DFT results

[r²SCAN] Ba(ClO₃)₂ (space group Fdd2, no. 43): volume = 17.0 Å³ per atom